Simulation summary

- Fr3RbCuAg3 (Fmmm): BEEF-vdW (remark: doubtful: it includes the strain energy of another functional's geometry) Fr3RbAg4–Fr3RbCu4 mixing energy (Pmmm endmembers as reference) 1.524 meV/atom